Ir diffusion by exchange with a vacancy in NbC (Fm3̄m) (substitutional on the Nb site, paired with V_Nb) was studied in r2SCAN, where its Bader charge on Ir at the saddle point equals 0.13 e, its local magnetic moment on Ir in the transition state equals 0 μ_B, its relaxation volume at the saddle point equals 1.1 Å³ and its closest Ir-C contact in the saddle-point configuration equals 2.02 Å.
The etch step (*Si)2(*SiH)SiH + CF3(g) → (*Si)2(*SiH)Si• + CHF3(g) (CF3• taking H) on Si(100)-(2×1), with one H on each dimer atom (1.18 nm² cell) was studied in r2SCAN+rVV10, where its change in outward dipole moment per cell from the initial surface to the transition state equals -0.07 e Å, its Hirshfeld partial charge on the reacting silicon in the transition state equals 0.06 e, its Hirshfeld partial charge on the reacting hydrogen in the transition state equals -0.08 e, its Hirshfeld partial charge on the reacting carbon in the transition state equals 0.26 e and its change in outward dipole moment per cell after the reaction step and removal of any gaseous product, relative to the surface before the step equals -0.01 e Å.
The Ga primary knock-on atom (PKA) in GaP (F4̄3m) (PKA coordinated by 4 P, 144-atom supercell, 0 K, recoil about 3° off [110] and 38° from the direction to a bonded neighbor, impact parameter 0.2 Å with the Ga atom 3.9 Å ahead, single trajectory, PKA energy 14.3 eV) was studied in r2SCAN (remark: not checked against measurements), where its stored defect energy after relaxation equals 6.43 eV.
Within ωB97M-V//ωB97X-D3(BJ), the exit-channel complex of the gas-phase Ti(CH₃)₃Cl + Al(CH₃)₃ → Ti(CH₃)₄ + Al(CH₃)₂Cl ligand exchange (S = 0) (remark: not checked against measurements) is found to have a ΔH_298 with respect to the isolated reactants of -33.8 kJ/mol.
Interstitial S diffusion in WSi₂ (I4/mmm) ([001] direction, where diffusivity is lowest) was studied in PBEsol + harmonic transition-state theory on rescaled r2SCAN geometries and vibrations (remark: not checked against measurements; most of the impurity would be trapped at vacancies, so a measured diffusivity would be lower), where its log10 of the diffusion coefficient in m²/s at 100 °C equals -31.4, its log10 of the diffusion coefficient in m²/s at 400 °C equals -19.7, its log10 of the diffusion coefficient in m²/s at 800 °C equals -14.3, its apparent activation energy of the diffusion coefficient at 400 °C equals 1.95 eV and its common logarithm of the diffusion frequency factor D₀ in m²/s at 400 °C equals -5.1.
Within r2SCAN ΔSCF on r2SCAN+rVV10 geometries, a Se atom (in HSe; bonded to H, and to 2 Hf of the surface) of reacted H2Se (split into HSe (on Hf) and H (on O)) on bare monoclinic-phase HfO₂ (1̄11) substrate (areal coverage of 0.76 per square nanometer) (remark: its lab check passed, but had no case like this; its calibration, in a metal, may not carry over; other products may be lower) is found to have a Se 3d5/2 core-level binding energy (CLBE, from the surface's pre-adsorption vacuum level, aligned to one measured peak) of 59.50 eV.
Within ωB97M-V/C-PCM//B3LYP-D4, aqueous hydrolytic cleavage of the Si-O bond of Si(OSiH₃)₃-OH (SiO₂ cluster model) with NH₄⁺ assistance (microsolvated by 3 extra waters, 1 mol/L etchant, associative route) (remark: this method missed its lab check; in ωB97M-V/SMD it lies below a neighboring minimum, so is no barrier from that side) is found to have a free-energy change from the separated reactants to the second transition state (Si–O bond scission accompanied by hydrogen transfer) at 25 °C of 94.9 kJ/mol.
the gas-phase protolysis Zn(C2H5)2 + H2O2 → Zn(C2H5)(OOH) + C2H6 was studied in ωB97X-D3(BJ), where its reaction entropy ΔS_r (298 K, 1 bar) equals -2.3 J/(mol K) and its reaction zero-point energy change ΔE_ZPE equals 1.4 kJ/mol.
Within r2SCAN on HSE06 geometries, the Si_B-V_B complex in h-BN (P6₃/mmc) (at the measured lattice, charge -1, spin 1/2, about C1 symmetry, nucleus: N with 2 B at 1.40 Å, with the most spin) is found to have a quadrupolar coupling constant C_Q for nitrogen-14 of 1.99 MHz and a net unpaired spin inside the atomic Voronoi polyhedron of 0.591 electrons.
An ordered monolayer of the carboxylic acid C12H22O2 (R-COOH → RCOO* + ½ H2, R = undec-10-enyl) on Ag(111) (clean surface) (4.63 × 10¹⁴ molecules/cm², 1 per cell) was studied in optB88-vdW on rev-vdW-DF2 geometries (remark: not checked against measurements), where its grafting energy per molecule from the vapour onto the ungrafted surface (favourable when negative) equals -1.51 eV.
Within BEEF-vdW on rescaled rev-vdW-DF2 geometries, diffusion of subsurface O toward the Rh(100) surface (O coverage 10.4 nm⁻² (6 per cell), least strongly bound atom, lowest-energy site at depth 2.15–4.3 Å → lowest-energy subsurface site at depth ≤ 2.15 Å, others stay on the surface) (remark: not checked against measurements; the layer reconstructs the surface, and other reconstructions may be lower; not the effective barrier, as the route passes a lower minimum that would trap the atom) is found to have an E_TS − E_IS without zero-point energy of 1.01 eV.
rock salt-type AlN:Mg,Hf (12.5% Mg, 12.5% Hf, relative to all cations) (unstressed, disorder represented by a single Al₃₆Mg₆Hf₆N₄₈ quasirandom cell) was studied in PBEsol (remark: the same calculation in r2SCAN+rVV10 missed its lab check), where its energy above the wurtzite phase equals 67.7 meV per formula unit.
Within rev-vdW-DF2, the reaction AlCpCl2* → AlCpCl* + Cl* on Al/Cu-terminated η2-CuAl(001) (axes b < c < a) is found to have a TS Al···Cl distance (bond cleavage) of 2.93 Å, an abs(ν_imag) at the TS, rigid slab of 43 cm⁻¹, a q_ads(TS), net Bader charge of -0.73 e and a ZPE correction to the forward barrier of 0.00 eV.
Y migration by the vacancy mechanism in OsAl (Pm-3m) (on Os's site, paired with a vacancy of Os) was studied in RPBE on r2SCAN geometries (remark: the same calculation in r2SCAN missed its lab check; an upper bound), where its activation energy of diffusion at a fixed vacancy concentration equals 2.44 eV.
An O atom (of a hydroxyl; neighbours In at 2.13 Å (which has 6 O), In at 2.16 Å (6 O); H at 0.992 Å; 0.99 Å from the defect) at interstitial H (charge +1; as a hydroxyl; nearest metals In at 2.6 Å, In at 2.7 Å, In at 3.0 Å, In at 3.1 Å and In at 3.1 Å) in amorphous In-Zn oxide (In:Zn = 2:1) (1 eV broadening, energy scale calibrated to ZnO's measured peak) was studied in r2SCAN with half a core hole (remark: such values missed their lab check; a learned potential made the glass; includes a lasting rearrangement of the glass), where its X-ray absorption onset E_onset at the O K edge (0.25 Mb criterion) equals 532.67 eV, its E_centroid (O K-edge XAS, 528–548 eV) equals 539.97 eV, its energy of the 1st of 2 peaks in the oxygen K-edge X-ray absorption spectrum equals 534.3 eV and its O K-edge absorption peak energy (2nd of 2 peaks) equals 540.6 eV.
The Be_Ga-V_Ga complex in zinc blende GaAs (charge -1, Cs symmetry, local vibrational mode: the 3rd highest of 3) was studied in RPBE at r2SCAN's lattice (remark: the ground state's spin is unsure), where its harmonic frequency calculated in the 64-atom host supercell with one k-point equals 470 cm⁻¹.
Within B2GP-PLYP-D3(BJ)//ωB97X-D3(BJ), the gas-phase ion-pair formation e⁻ + GaMe3(py) → GaMe3⁻ + pyridine⁺ + e⁻ (py: pyridine) (remark: not checked against measurements) is found to have a reaction threshold energy from thermochemistry at 0 K of 10.16 eV.
An O atom (bonded to 2 In and 1 Zn; 2.68 Å from the defect) at interstitial H (charge -1; as a hydroxyl; nearest metals Zn at 2.3 Å, In at 2.4 Å, Zn at 2.5 Å, Zn at 2.6 Å and In at 3.1 Å) in amorphous indium zinc oxide with an atomic In:Zn ratio of 1:2 was studied in r2SCAN (remark: such values missed their lab check; a learned potential made the glass; it may ionize in a larger cell; metals trap two of the electrons, and in HSE06 such forms are almost never as stable as charge +1; includes a lasting rearrangement of the glass), where its oxygen-17 quadrupolar coupling C_Q equals 3.21 MHz and its asymmetry parameter of the nuclear quadrupole interaction equals 0.37.
The recoil ejection of AlCl from the surface of initially clean Al(100) with 3.1 Cl atoms added per nm² (kick along the outward normal to the group fragment of 1 Al and 1 Cl as a whole, which has 1 Al-Al and 2 Al-Cl bonds to the surface and whose Al lies 1.87 Å below the highest atom, 1.27 nm² cell at 0 K, one trajectory after a recoil of 5.009 eV) was studied in r2SCAN molecular dynamics, where its kinetic energy of the fragment of 1 Al and 1 Cl along the normal (at 14.4 fs) equals 4.32 eV, its kinetic energy of the fragment of 1 Al and 1 Cl along the normal (at 28.84 fs) equals 3.09 eV, its kinetic energy of the fragment of 1 Al and 1 Cl along the normal (at 48.31 fs) equals 1.78 eV, its kinetic energy of the fragment of 1 Al and 1 Cl along the normal (at 69.93 fs) equals 0.95 eV, its kinetic energy of the fragment of 1 Al and 1 Cl along the normal (at 108.89 fs) equals 0.35 eV and its kinetic energy of the fragment of 1 Al and 1 Cl along the normal (at 175.11 fs) equals 0.11 eV.
Si-H bond oxidation by H₂O₂ together with HCl in water, with the SiH₂(SiH₃)-H cluster representing silicon (one-step oxidation by 1 molar preassociated etchant with 3 added explicit waters) was studied in ωB97M-V/SMD//B3LYP-D4 (remark: this method missed its lab check; probably too high, as this functional overestimates saddles with a long O-O bond), where its Gibbs free energy of activation from the separated reactants, Si–O and H–O forming, Si–H and O–O breaking, H transferred, T = 25 °C equals 145.0 kJ/mol.
Within rev-vdW-DF2//r2SCAN+rVV10, the etch step *OH + *OH → *O + H2O(g) (H2O forming from OH and a neighbouring OH; once the site has reacted with 2 HCl) on bare SnO₂ rutile (110) (1.29 nm² supercell) (remark: not checked against measurements; sensitive to the slab's thickness; the initial surface may have a lower form) is found to have an E_act of 2.14 eV and an energy barrier for the back reaction from the adsorbed product complex of 0.69 eV.
the gas-phase dissociation CuCp(C2H4) → Cu(C2H4) + Cp was studied in CCSD(T)//ωB97X-D3(BJ) (remark: not checked against measurements), where its dissociation energy at 0 K equals 4.29 eV.
Within LAK on r2SCAN geometries, an O atom (neighbours Zn at 2.04 Å (which has 3 O), In at 2.10 Å (6 O), In at 2.15 Å (5 O); 2.36 Å from the defect) at an O vacancy with one H 2.2 Å away (charge -1; as H on metal; the missing O was bonded to 2 In and 1 Zn; the metals nearest to the vacant site are Zn at 1.7 Å, In at 1.7 Å, In at 1.9 Å, Zn at 3.1 Å and Zn at 3.5 Å) in amorphous In-Zn oxide (In:Zn = 1:1) (remark: such values missed their lab check; a learned potential made the glass; it may ionize in a larger cell; metals trap two of the electrons, and in HSE06 such forms are almost never as stable as charge +1) is found to have an oxygen-17 quadrupolar coupling C_Q of 4.46 MHz and an asymmetry parameter of the nuclear quadrupole interaction of 0.39.
Within rev-vdW-DF2, HfCpNCl adsorbed on Hf/N-terminated HfN(100) is found to have a net atoms-in-molecules (AIM) charge of the adsorbate of -0.85 e, a Δφ on adsorption at 1.03 nm² per adsorbate of 0.41 eV and a maximum harmonic vibrational wavenumber of the adsorbate of 3157 cm⁻¹.